Simulation summary

Compound; Symmetry; Case; Theory; Result
tetragonal Ti2WCr3; P4/mmm, No. 123; -; LDA; "density of states within about 0.2 eV of the Fermi energy 1.430 states/eV per atom; largest local spin magnetic moment μ_spin 0.000 μ_B"
monoclinic Mo5Ag3; C2/m, No. 12; -; r²SCAN; density of states within about 0.2 eV of the Fermi energy 0.811 states/eV per atom
tetragonal InSe; I4/mmm, No. 139; -3% biaxial strain in the (110) plane; AM05; density of states within about 0.2 eV of the Fermi energy 0.116 states/eV per atom
cubic ScIr2Cd; Fm-3m, No. 225; on the lattice of ScIr2In; v2-sregTM; "density of states within about 0.2 eV of the Fermi energy 0.487 states/eV per atom; Fermi velocity averaged over the Fermi surface 6.500 10⁵ m/s"
orthorhombic Ir3AgCu2Al2; Pmmm, No. 47; -; PBEsol; "density of states within about 0.2 eV of the Fermi energy 0.428 states/eV per atom; Hill-averaged shear modulus GH 84.88 GPa; modulus of elasticity (Hill average) 225.6 GPa; VRH Poisson's ratio 0.329; longitudinal sound speed in the polycrystalline material 4.977 km s⁻¹; transverse sound velocity vt of the polycrystalline aggregate 2.514 km s⁻¹"
Al4N2PAs; R3m; +2.4% biaxial strain in the (11-20) plane; r²SCAN; "density of states within about 0.2 eV of the Fermi energy 0.077 states/eV per atom; strain energy 13.34 meV/atom; direction-averaged in-plane stress σip (positive for tension) 5.572 GPa"
monoclinic TaPtSe3Te; Cm, No. 8; -2% biaxial strain in the (100) plane; rev-vdW-DF2; "density of states within about 0.2 eV of the Fermi energy 0.579 states/eV per atom; strain energy 7.266 meV/atom; direction-averaged in-plane stress σip (positive for tension) -2.551 GPa"
InMoN2; R-3m; -; r2SCAN+rVV10; "density of states within about 0.2 eV of the Fermi energy 0.581 states/eV per atom; Fermi velocity averaged over the Fermi surface 3.900 10⁵ m/s"